Simulation summary

TcCl6 (P-31m) | r²SCAN+rVV10 | atomic volume 22.8 Å³/atom
Ca$_2$Ba$_2$Sb$_2$Se (I4/mmm) | TASK | calculated energy band gap 1.59 eV
Al$_2$ScB$_5$N$_8$ (P3m1) | rVV10 | average DOS within approximately ±0.4 eV of the Fermi level 0.110 states/eV per atom
RuZrSi (Pnma), keeping the TiRuSi lattice | DFT-r2SCAN | mean nearest-neighbor separation 2.478 Å | ⟨d$_{NN}$⟩ (Zr site, 16-fold coordination) 2.959 Å
NbSSe (R3m) | HSE06+D3(BJ) | calculated energy band gap 0.00 eV
wurtzite InSb (P63mc) | HSE12s (remark: doubtful: it includes the strain energy of another functional's geometry) | total-energy difference E − E_C2/m -352.4 meV atom⁻¹
Ni3P2 (P-4m2), +3% uniaxial strain along [100] | DFT-PBEsol | average DOS within approximately ±0.2 eV of the Fermi level 0.722 states/eV per atom | strain energy 1.975 meV atom⁻¹ | axial stress under uniaxial loading (tensile positive) 1.460 GPa
orthorhombic BeSiN$_2$ (Pna2$_1$), (001)-plane biaxial strain: +1.5%, cell clamped out of plane | rSCAN | harmonic mean of the directional hole effective masses 0.730 m_e